First-principles data

With r²SCAN+rVV10, we obtain for the reaction O-ZrCl3* + H2O → O-ZrCl2(OH)* + HCl (co-reactant's ligand exchange; following O-H* + ZrCl4 → O-ZrCl3* + HCl; the grafted Zr is bonded to one O and one OH of the surface) on amorphous HfO2 with 6.7 OH per nm² (1.19 nm² cell) (remark: one patch of a glass that a learned potential made) a product bond length r(Zr–O) for the newly formed bond of 1.93 Å. With r²SCAN+rVV10, we obtain for the reaction O-H* + Zr(MeCp)2Me(OMe) → O-Zr(MeCp)2(OMe)* + CH4 (first ligand exchange) on hydroxylated α-Al₂O₃(0001) (15.3 bridging OH nm⁻²) (1.37 nm² cell) a product bond length r(Zr–O) for the newly formed bond of 2.08 Å.